First-principles data

According to DFT (r2SCAN), Rb3CuO2 (P2_1/c) (temp. 300 K) has an ω at 50% κph accumulation (100 nm grains) of 29 cm-1 and an ω at 90% κph accumulation (100 nm grains) of 99 cm-1.

According to DFT (r2SCAN), Y2CuB4O10 (P2_1/c) (temp. 600 K) has an ω at 50% κph accumulation (100 nm grains) of 102 cm-1 and an ω at 90% κph accumulation (100 nm grains) of 728 cm-1.